Computed values

Task: estimate the DFT-r2SCAN result for LaMg3Ge2 (C2/m, No. 12).
Answer: calculated band gap 0.00 eV

Task: estimate the DFT-HSE06 result for Ag2SnCl4 (I41/amd).
Answer: calculated band gap 2.89 eV

Task: estimate the DFT-r2SCAN result for Ca3Tl (Fm-3m, No. 225).
Answer: calculated band gap 0.00 eV

Task: estimate the r2SCAN+rVV10 result for Li3Cu2Br6 (R-3m, No. 166).
Answer: calculated band gap 0.00 eV

Task: estimate the DFT-HSE06 result for C6H9KO8 (P21).
Answer: calculated band gap 6.32 eV

Task: estimate the DFT-HSE06 result for ZrGeTe3Se (Cmc2_1, No. 36).
Answer: calculated band gap 0.62 eV

Task: estimate the DFT-HSE06 result for SmBS3 (Pna21) (remark: 4f levels left out).
Answer: calculated band gap 3.31 eV

Task: estimate the DFT-HSE06 result for Ca2Pd(PO4)2 (C2/m).
Answer: calculated band gap 3.68 eV